First-principles data

At the HSE06 level, the (101) face of chalcopyrite silver aluminium diselenide [I-42d, #122] (terminated by Ag over Se, from the bulk band edges) shows an IP of 6.15 eV. According to r2SCAN, the (10-1) surface of Ag2ZnSiO4 [Pc] (ending in O over Ag2ZnSi, from the bulk band edges) has an IP of 6.37 eV. According to HSE06, the (10-14) face of rhombohedral Ba3ZnO4 (barium zinc oxide) [R-3c, #167] (terminated by Ba over O, from the bulk band edges) has an IP of 3.12 eV. According to r2SCAN+rVV10, the (101) face of monoclinic GeSb4S7 [P21/m, #11] (terminated by half a plane of S over half a plane of S and SbS, from the bulk band edges) has an IP of 5.74 eV. According to HSE06, the (110) surface of thortveitite-type Ca2As2O7 [C2/m] (ending in 2 O over Ca, from the bulk band edges) has an IP of 7.70 eV. At the r2SCAN+U level, the (010) surface of Ba6Mn5O16 [Cmce] (ending in BaO (out of BaMnO) over MnO, 2 O, BaO, Mn (out of BaMnO) and BaO, from the bulk band edges) shows an IP of 3.93 eV. At the HSE06 level, the (110) face of cubic trizinc dinitride (terminated by Zn over Zn2N, from the bulk band edges) shows an IP of 4.58 eV. At the r2SCAN+rVV10 level, the (100) face of triclinic C8H9CoNO6 [P-1, #2] (terminated by H (out of CH) over O, H, H, O, H, HN, O, CoH, C (out of CH) and HO, from the bulk band edges) shows an IP of 4.69 eV. According to r2SCAN, the (11-20) face of hexagonal digallium trisulfide [P61, #169] (terminated by Ga5S9 over Ga, from the bulk band edges) has an IP of 6.56 eV. At the r2SCAN level, the (011) face of monoclinic LaP7 (lanthanum phosphide) [P21/c, #14] (terminated by half a plane of P over 2 P and LaP2, from the bulk band edges) shows an IP of 5.47 eV. At the HSE06 level, the (10-11) face of hexagonal ordered Ba0.5Sr0.5As [P-62m, #189] (terminated by half a plane of Sr over BaAs, from the bulk band edges) shows an IP of 3.10 eV. According to r2SCAN, the (001) face of alpha'-distrontium silicate (terminated by Sr over 2 O, from the bulk band edges) has an IP of 4.49 eV. At the r2SCAN+U level, the (001) face of inverse trirutile Cr2TeO6 (terminated by CrO2 over TeO2, from the bulk band edges) shows an IP of 5.40 eV. At the HSE06 level, the (01-11) face of trigonal rubidium hexafluorohafnate(IV) (Rb2HfF6) [P-3m1, #164] (terminated by 2 F over F, from the bulk band edges) shows an IP of 10.47 eV. At the r2SCAN level, the (101) face of tetragonal SrAgSeF [P4/nmm, #129] (terminated by Se over AgF, from the bulk band edges) shows an IP of 5.45 eV. At the HSE06 level, the (111) face of FeSi-type osmium monosilicide (terminated by Si over 3 Os, from the bulk band edges) shows an IP of 5.44 eV. At the HSE06 level, the (100) face of orthorhombic BiCuPdS3 (bismuth copper palladium sulfide) [P212121, #19] (terminated by Bi over Cu, half a plane of S, Bi, 2 Pd, Cu and 6 S, from the bulk band edges) shows an IP of 4.05 eV. At the r2SCAN+U level, the (001) surface of Fe2P2O7 [P-1] (ending in 2 O over Fe, from the bulk band edges) shows an IP of 5.94 eV. At the r2SCAN level, the (10-1) face of double perovskite LiLa2SbO6 (terminated by O over O and O, from the bulk band edges) shows an IP of 6.48 eV. At the r2SCAN+U level, the (110) face of monoclinic iron(II) hydroxychloride (Fe2(OH)3Cl) [C2/m, #12] (terminated by half a plane of Fe over H, from the bulk band edges) shows an IP of 4.91 eV. According to r2SCAN, the (100) surface of Ba2ZrTiO6 [Fm-3m] (ending in Ba2O2 over ZrTiO4, from the bulk band edges) has an IP of 3.51 eV. According to r2SCAN, the (001) face of monoclinic indium orthoniobate (InNbO4) [C2/m, #12] (terminated by O over O and InO, from the bulk band edges) has an IP of 6.93 eV. According to r2SCAN, the (001) surface of Y2Zr8O19 [P-4m2] (ending in O over Y, from the bulk band edges) has an IP of 7.80 eV. At the r2SCAN+U level, the (010) face of monoclinic Mg(VO)2(PO4)2 [P21/c, #14] (terminated by half a plane of O over V, from the bulk band edges) shows an IP of 6.00 eV.